Mg1 O2 Zn1 (I-42d, No. 122), (001) plane strained biaxially by -0.75%
functional: PBEsol
energy difference ΔE with respect to the unstrained lattice: 0.479 meV atom⁻¹
average in-plane stress (σ_xx + σ_yy)/2 (tensile > 0): -0.788 GPa

AgSn2Se3 (Immm)
functional: SevenNet-0 (machine-learned potential)
remark: without LO-TO splitting
highest Γ-point phonon frequency: 125 cm^-1

Mn1 Rh2 Zr1 (P4/mmm, No. 123)
functional: r2SCAN
density of states within about 0.4 eV of the Fermi energy: 0.323 states/eV per atom
largest single-site spin moment (m_max): 3.946 Bohr magnetons

Al2 Cr1 Ir1 O8 (Cmmm, No. 65)
functional: r2SCAN
density of states within about 0.4 eV of the Fermi energy: 0.303 states/eV per atom
spin polarization around the Fermi energy: 46.65 %
largest single-site spin moment (m_max): 1.897 Bohr magnetons

post-perovskite MgGeO₃ (Cmcm, No. 63), under biaxial strain of +1% in the (001) plane, other dimensions fixed
functional: TASK
remark: doubtful
harmonic average of the effective mass of holes over crystal directions: 1.640 m_e

N4 Ru1 Ti2 Zr1 (P-6m2, No. 187)
functional: LAK
remark: doubtful: it includes the strain energy of another functional's geometry
E_form: -0.92 eV per atom

Na3 O4 Pu1 (Fmmm, No. 69)
functional: PBEsol
largest single-site spin moment (m_max): 2.618 Bohr magnetons

Ir1 Rh1 Sn4 (P4/mmm, No. 123)
functional: LDA
theoretical E_gap: 0.00 eV

C₂₀H₁₂N₄NiS₈ (P-1, No. 2), at 2 GPa
functional: HSE06+D3(BJ)
total magnetic moment per atom: 0.04 μB per atom

Cd1 Pt5 (Cmmm, No. 65)
functional: WC
density of states within about 0.2 eV of the Fermi energy: 0.965 states/eV per atom

Co1 Ru1 Sc4 (I422, No. 97), at 2 GPa
functional: PBEsol
mean atomic volume: 18.2 Å³ per atom

BeHg3S4 (P-43m)
functional: LDA
CBM effective mass: 0.08 m_e

Al8 Ta2 W1 (C2/m, No. 12), -3% strain along the [001] axis, no transverse cell relaxation
functional: AM05
density of states within about 0.4 eV of the Fermi energy: 0.377 states/eV per atom

Al1 Au3 Ge4 Sr2 (P-4m2, No. 115)
functional: LDA
density of states within about 0.2 eV of the Fermi energy: 0.313 states/eV per atom

MgGeTeO6 (P312)
functional: PBEsol
mean atomic volume: 10.9 Å³ per atom

As2 Cr1 (Pnn2, No. 34), at 10 GPa
functional: r2SCAN
total magnetic moment per atom: 0.00 μB per atom